First-principles data

r2SCAN and r2SCAN+rVV10 gives ZrP2S6 (Fdd2) a maximum Pockels coefficient r_max of 5.81 pm/V, a max. electro-optic FOM (n³r) of 76.0 pm/V and a largest n³r divided by the dielectric constant along the field of 7.95 pm/V.
r2SCAN and r2SCAN+rVV10 gives AsS5F (#1) a maximum Pockels coefficient r_max of 6.45 pm/V, a max. electro-optic FOM (n³r) of 68.8 pm/V and a largest n³r divided by the dielectric constant along the field of 13.1 pm/V.
DFT (r2SCAN) predicts that SrMgH4 (#36) has a maximum Pockels coefficient r_max of 2.55 pm/V, a max. electro-optic FOM (n³r) of 18.5 pm/V and a largest n³r divided by the dielectric constant along the field of 1.77 pm/V.
DFT (r2SCAN) gives BaSr3Zr4O12 (#6) a maximum Pockels coefficient r_max of 1.30 pm/V, a max. electro-optic FOM (n³r) of 11.7 pm/V and a largest n³r divided by the dielectric constant along the field of 0.34 pm/V.
DFT (r2SCAN) gives GeO (#19) a maximum Pockels coefficient r_max of 1.74 pm/V, a max. electro-optic FOM (n³r) of 30.4 pm/V and a largest n³r divided by the dielectric constant along the field of 2.61 pm/V.
r2SCAN and r2SCAN+rVV10 predicts that AgMg2AlSe4 (#121) has a maximum Pockels coefficient r_max of 1.06 pm/V, a max. electro-optic FOM (n³r) of 12.1 pm/V and a largest n³r divided by the dielectric constant along the field of 1.66 pm/V.
r2SCAN and r2SCAN+rVV10 predicts that AsS2 (C2) has a maximum Pockels coefficient r_max of 14.1 pm/V, a max. electro-optic FOM (n³r) of 285 pm/V and a largest n³r divided by the dielectric constant along the field of 23.6 pm/V.
DFT (r2SCAN) gives LBO (LiB3O5) (#33) a maximum Pockels coefficient r_max of 0.51 pm/V, a max. electro-optic FOM (n³r) of 2.15 pm/V and a largest n³r divided by the dielectric constant along the field of 0.41 pm/V.